Calculated properties

PBEsol run on SrLa [P4/mmm] (remark: doubtful: the cell and its end members may not have kept one structure) finished: energy of mixing from Sr and La in the Fm-3m structure = 199.8 meV/atom